1. Eu<sub>2</sub>STe (space group P4/mmm), (110) facet, 6.2 Å thick: PBE surface energy 0.29 J/m²
2. ZrCuSiAs (space group P4/nmm), (100) facet, 7.3 Å thick: PBE surface energy 1.55 J/m²
3. CsLuS<sub>2</sub> (space group P6<sub>3</sub>/mmc), (11-20) facet, 3.9 Å thick: PBEsol surface energy 0.40 J/m²
4. Co4Pd3 (space group C2/m), (100) surface, 5.2 Å film: PBEsol surface energy 2.27 J/m²
5. KSrCO<sub>3</sub>F (space group P-6m2), (11-20) facet, 10.5 Å thick: SevenNet-l3i5+D3(BJ) (machine-learned potential) surface energy 0.56 J/m²
6. BaCd<sub>2</sub>Sb<sub>2</sub> (space group P-3m1), (10-11) facet, 3.7 Å thick: PET-OMAD-S (machine-learned potential) surface energy 0.37 J/m²
7. GeO2 (space group Pa-3), (001) surface, 9.5 Å film: LDA (remark: doubtful: it includes the strain energy of another functional's geometry) surface energy 2.03 J/m²
8. Co<sub>2</sub>Pd (space group P-3m1), (11-20) facet, 3.8 Å thick: MEAM (force field) surface energy 2.05 J/m²
9. NiSe (space group R3m), (11-20) facet, 9.8 Å thick: PBE (remark: doubtful: it includes the strain energy of another functional's geometry) surface energy 0.46 J/m²
10. Ga<sub>2</sub>AlAsSb<sub>2</sub> (space group Imm2), (010) facet, 4.3 Å thick: PBE+D3(BJ) (remark: doubtful: it includes the strain energy of another functional's geometry) surface energy 0.60 J/m²
11. CdZnSe2 (space group P3m1), (11-20) surface, 4.2 Å film: LDA surface energy 0.36 J/m²
12. GaAl<sub>3</sub>As<sub>3</sub>Sb (space group Cm), (010) facet, 4.1 Å thick: PET-OMAD-S (machine-learned potential) surface energy 0.61 J/m²
13. LiAgCl<sub>2</sub> (space group P4/mmm), (110) facet, 8.0 Å thick: PBE (remark: doubtful: it includes the strain energy of another functional's geometry) surface energy 0.04 J/m²
14. IrPtGe<sub>2</sub> (space group Pmn2<sub>1</sub>), (100) facet, 5.5 Å thick: PBEsol surface energy 1.74 J/m²
15. PtNiCu<sub>2</sub> (space group Pmm2), (110) facet, 4.2 Å thick: PBE (remark: doubtful: it includes the strain energy of another functional's geometry) surface energy 1.79 J/m²
16. LiAlO<sub>2</sub> (space group P4<sub>1</sub>2<sub>1</sub>2), (001) facet, 7.8 Å thick: RPBE (remark: doubtful: it includes the strain energy of another functional's geometry) surface energy 1.66 J/m²